DFT results

Within HSE06, the (Ge_Al + Va_N) complex in 2H-AlN (charge -1, spin 1/2, about Cs symmetry, nucleus: Al with 3 N at 1.94 to 1.98 Å, with the most spin) (remark: this charge is never the stable one; the isotropic part lacks core polarization) is found to have an isotropic ²⁷Al hyperfine coupling a of 39.6 MHz and an axial ²⁷Al hyperfine coupling b (A∥ = a + 2b) of 8.52 MHz.